We ran r²SCAN on Ti$_3$ZnAl$_2$ in #65 and found that its Ti 3d orbital occupancy per atom is 3.0, its mean energy of the filled titanium 3d states measured from the Fermi level is -1.79 eV, its Zn 3d orbital occupancy per atom is 9.9, its mean energy of the filled zinc 3d states measured from the Fermi level is -7.42 eV, its Al 3p orbital occupancy per atom is 2.7 and its mean energy of the filled aluminum 3p states measured from the Fermi level is -3.10 eV.

We ran r²SCAN on Ni10GaB3 in Fm-3m and found that its imaginary part of the dielectric constant due to interband transitions at 3 eV is 13 and its imaginary part of the dielectric constant due to interband transitions at 5 eV is 7.4.

When TbFeGe$_2$ in #11 is calculated with r²SCAN, the (ρλ)_max (worst transport axis) is 48.6 ×10⁻¹⁶ Ω m².

When NdCoAsO in #129 is calculated with r²SCAN, the Nd 5d projected DOS at the Fermi level (states/eV per Nd atom) is 0.098, the Co 3d projected DOS at the Fermi level (states/eV per Co atom) is 0.48, the As 4s projected DOS at the Fermi level (states/eV per As atom) is 0.006, the As 4p projected DOS at the Fermi level (states/eV per As atom) is 0.26 and the O 2p projected DOS at the Fermi level (states/eV per O atom) is 0.029.

We ran r²SCAN+rVV10 on HgInSeI in #156 and found that its barycentre of the filled part of the Se 4p band referenced to the valence band edge E$_v$ is -2.66 eV, its I 5p orbital occupancy per atom is 5.5 and its barycentre of the filled part of the I 5p band referenced to the valence band edge E$_v$ is -2.06 eV.

When BaCaAu$_2$Sn$_2$ in #164 is calculated with r²SCAN, the elastic shear modulus is 32.9 GPa, the elastic modulus is 82.4 GPa, the ν is 0.25, the theoretical density is 8.24 g/cc, the bulk modulus of elasticity is 52.7 GPa and the universal anisotropy index A^U is 0.55.

We ran r²SCAN on Y$_2$Ir$_3$AuSi$_4$ in #115 and found that its real dielectric function ε$_1$(633 nm) is -4.4 and its ε$_2$ at 633 nm is 12.

When Ba$_2$La$_2$NiTe$_2$O$_{12}$ in #148 is calculated with r²SCAN+U, the electron effective mass is 2.20 mₑ.

We ran r²SCAN on RuIrGe$_2$ in #26 and found that its ΔE$_f$ is -0.28 eV atom⁻¹.

We ran r²SCAN on K$_2$Cd(CO$_3$)$_2$ in #166 and found that its m$_e$* in the ab plane is 0.49 mₑ and its electron effective mass along c is 1.1 mₑ.

We ran r²SCAN on U$_2$ScB$_6$C$_3$ in #191 and found that its net magnetic moment μ is 0.00 μB/atom.

We ran r²SCAN+rVV10 on Rb$_6$AsP in #187 and found that its EFG tensor eigenvalue V$_{zz}$ for As is 2.41 ×10²¹ V/m², its quadrupole asymmetry parameter for arsenic is 0.00, its absolute value of the nuclear quadrupole coupling constant of arsenic is 18.2 MHz, its max. NQR freq. (As) is 9.08 MHz, its EFG tensor eigenvalue V$_{zz}$ for P is 0.58 ×10²¹ V/m² and its quadrupole asymmetry parameter for phosphorus is 0.00.

We ran r²SCAN on CaCuZn6 in P4/mmm and found that its first-neighbor distance r(Zn–Zn) is 2.45 angstrom, its shortest Cu–Zn distance is 2.46 angstrom and its shortest Ca–Zn distance is 3.16 angstrom.

We ran r²SCAN on YSeF in P4/nmm and found that its m*$_{DOS}$ (electrons) is 0.47 mₑ, its effective density of states at the conduction band edge at 300 K is 8e+18 cm^-3, its energy separation to the next conduction band is 1.30 eV, its effective mass of holes is 0.61 mₑ, its hole density-of-states effective mass is 1.6 mₑ and its effective density of states in the valence band at 300 K is 5.2e+19 cm^-3.

We ran r²SCAN on BaLu$_2$Si$_3$O$_{10}$ in #11 and found that its ∂E$_g$/∂p is 49.0 meV/GPa, its theoretical V(dE_g/dV) is -5.24 eV, its theoretical logarithmic volume derivative of the minimum direct bandgap is -5.24 eV and its bulk modulus of elasticity is 107 GPa.

We ran r²SCAN on Ti6Sn2O in I4/mmm and found that its plasma energy is 2.00 eV, its rms electron group velocity at E$_F$ is 1.87 ×10⁵ m/s, its ρλ is 24.4 ×10⁻¹⁶ Ω m², its ħω_p,min is 1.43 eV, its largest principal value of ω$_p$ is 2.82 eV and its best-axis ρλ is 12.4 ×10⁻¹⁶ Ω m².

When Mg2FeIr5B2 in P4/mbm is calculated with r²SCAN, the shortest Ir–B distance is 2.16 angstrom, the shortest Fe–Ir distance is 2.57 angstrom and the shortest Mg–B distance is 2.62 angstrom.

When Co$_2$MnS$_4$ in #227 is calculated with r²SCAN, the average Bader volume per Co atom is 9.3 Å^3, the average Bader volume per Mn atom is 13.4 Å^3 and the average Bader volume per S atom is 20.0 Å^3.

We ran r²SCAN+rVV10 on CsNaTe in P4/nmm and found that its basal-plane hole effective mass is 1.1 mₑ and its m*$_h$,∥c is 3.9 mₑ.

When Ba$_2$CoIr in #160 is calculated with r²SCAN+rVV10, the ΔE$_f$ is -0.07 eV atom⁻¹.

We ran r²SCAN+rVV10 on SiH$_2$ in #11 and found that its Si 3p orbital occupancy per atom is 2.7, its barycentre of the filled part of the Si 3p band referenced to the valence band edge E$_v$ is -1.83 eV, its H 1s orbital occupancy per atom is 1.1 and its barycentre of the filled part of the H 1s band referenced to the valence band edge E$_v$ is -3.30 eV.

When Ti2TeS3 in Pm is calculated with r²SCAN+rVV10, the real dielectric function ε$_1$(633 nm) is 3.9 and the ε$_2$ at 633 nm is 10.

When C$_{13}$H$_{20}$BNO$_2$ in #2 is calculated with r²SCAN+rVV10 shifted to the HSE06 gap, the optical absorption edge at 1 μm⁻¹ (direct transitions only) is 5.15 eV, the theoretical E$_{onset}$ − E$_g$ is 0.08 eV, the optical absorption edge at 10 μm⁻¹ (direct transitions only) is 5.24 eV, the α at 589 nm (direct transitions only) is 0.00 per μm and the ideal PCE at 0.5 μm absorber thickness (direct transitions only) is 0.0 %.

We ran r²SCAN+U+rVV10 on Fe$_2$TcBr$_8$ in #12 and found that its average Bader volume per Fe atom is 14.1 Å^3, its average Bader volume per Tc atom is 13.9 Å^3 and its average Bader volume per Br atom is 35.1 Å^3.